First-principles data

| Formula | Space group | Functional | Remark | Highest phonon wavenumber at q = 0 (without LO–TO splitting) [cm-1] |
|---|---|---|---|---|
| MnNiPdSe6 | P312, #149 | rVV10 | not the ground state; without LO-TO splitting | 246 |